Simulation summary

| Compound | Functional | Remark | Result |
|---|---|---|---|
| rhombohedral Bi (0001)/cubic BaF₂ (111) junction | r²SCAN+rVV10 | - | shortest interatomic distance across the interface 3.46 Å; interfacial dipole shift 0.368 eV |
| fergusonite GdNbO₄ (010)/orthorhombic GeSe (001) heterostructure | r²SCAN+rVV10 with HSE06 band edges | 4f levels left out | valence-band edge of GdNbO₄ above that of GeSe -3.15 eV; conduction-band edge of GdNbO₄ above that of GeSe 0.709 eV |
| Si₀.₃Zr₀.₇O₂/4H-SiC | r²SCAN with hybrid band edges | a learned potential made the glass; this method failed a lab check: barrier for electrons | conduction-band edge of Si0.3Zr0.7O2 above that of 4H-SiC 0.883 eV |
| tetragonal ZnGeAs₂ (110)/cubic GaAs (110) junction | r²SCAN+rVV10 | - | work per unit area to separate the interface into two free surfaces 1.67 J m-2; shortest interatomic distance across the interface 2.42 Å; interfacial dipole shift 0.0766 eV |